DFT results

Formula, Space group, Case, Theory, Remark, Result
eta2-CuAl, -, "(010) single crystal, in-plane transport perpendicular to [001], fully diffuse surface scattering (p = 0)", r2SCAN + a Boltzmann size-effect model, not checked against measurements; its bulk resistivity comes from a calculation that missed its lab check, electrical resistivity at T = 295 K for a square cross-section interconnect line with 5 nm width 23.9 μΩ-cm; electrical resistivity at T = 295 K for a square cross-section interconnect line with 10 nm width 16.7 μΩ-cm; electrical resistivity at T = 295 K for a square cross-section interconnect line with 20 nm width 12.2 μΩ-cm
C54-titanium disilicide, -, "(010) top surface, in-plane current perpendicular to [100], single crystal, fully diffuse surfaces, axes chosen so that a < b < c", r2SCAN + a Boltzmann size-effect model, not checked against measurements; its bulk resistivity comes from a calculation that missed its lab check, electrical resistivity at T = 295 K for a square cross-section interconnect line with 5 nm width 35.7 μΩ-cm; electrical resistivity at T = 295 K for a square cross-section interconnect line with 10 nm width 23.5 μΩ-cm; electrical resistivity at T = 295 K for a square cross-section interconnect line with 20 nm width 17.3 μΩ-cm
BaAg5, "P6/mmm, No. 191", "monocrystalline, zero surface specularity, mean over crystallographic orientations", PBEsol + a Boltzmann size-effect model, not checked against measurements; its bulk resistivity comes from a calculation that missed its lab check, electrical resistivity at T = 295 K for a square cross-section interconnect line with 5 nm width 65.8 μΩ-cm; electrical resistivity at T = 295 K for a square cross-section interconnect line with 10 nm width 47.1 μΩ-cm; electrical resistivity at T = 295 K for a square cross-section interconnect line with 20 nm width 37.6 μΩ-cm; electrical resistivity at T = 295 K for a square cross-section interconnect line with 50 nm width 32.0 μΩ-cm
Li2PdGa, "F-43m, No. 216", "(111) single crystal, in-plane transport perpendicular to [10-1], fully diffuse surface scattering (p = 0)", r2SCAN + a Boltzmann size-effect model, not checked against measurements; its bulk resistivity comes from a calculation that missed its lab check, electrical resistivity at T = 295 K for a square cross-section interconnect line with 5 nm width 24.1 μΩ-cm; electrical resistivity at T = 295 K for a square cross-section interconnect line with 10 nm width 16.2 μΩ-cm; electrical resistivity at T = 295 K for a square cross-section interconnect line with 20 nm width 12.3 μΩ-cm